Simulation summary

r²SCAN ΔSCF on r²SCAN+rVV10 geometries predicts that a surface Zr atom (bonded to 6 O; 1.8 Å below the adsorbate-free surface's top heavy atom) beside reacted XeF2 (split into Xe (with no bond to the surface) and 2 × F (on Zr)) on hydroxylated (-111) surface of monoclinic ZrO2 with 4.5 bridging OH groups per nm² (surface coverage 0.75 nm⁻²) (remark: its lab check passed, but had no case like this; its calibration, in a metal, may not carry over; other products may be lower; less sure for a transition metal in a compound) has a Zr 3d5/2 core-level binding energy (CLBE, from the surface's pre-adsorption vacuum level, aligned to one measured peak) of 186.10 eV.